scandium iridium palladium germanide Sc2IrPd3Ge4 (P-4m2), 193Ir Mössbauer parameters by DFT-r2SCAN -> quadrupole splitting (Ir) -0.92 mm/s, field gradient Vzz (Ir) -5.94 ×10²¹ V/m², field gradient's asymmetry (Ir) 0.00
cesium gold plutonium telluride CsAuPuTe3 (P21/m), 197Au Mössbauer parameters by r2SCAN+rVV10 -> quadrupole splitting (Au) 0.92 mm/s, field gradient Vzz (Au) 7.94 ×10²¹ V/m², field gradient's asymmetry (Au) 0.78
lithium palladium iridium oxide Li4PdIrO6 (C2), 193Ir Mössbauer parameters by DFT-r2SCAN -> quadrupole splitting (Ir) -4.10 mm/s, field gradient Vzz (Ir) -26.5 ×10²¹ V/m², field gradient's asymmetry (Ir) 0.07
barium ruthenium iridium germanide BaRuIrGe2 (I-4m2), 193Ir Mössbauer parameters by DFT-r2SCAN -> quadrupole splitting (Ir) 2.70 mm/s, field gradient Vzz (Ir) 17.5 ×10²¹ V/m², field gradient's asymmetry (Ir) 0.00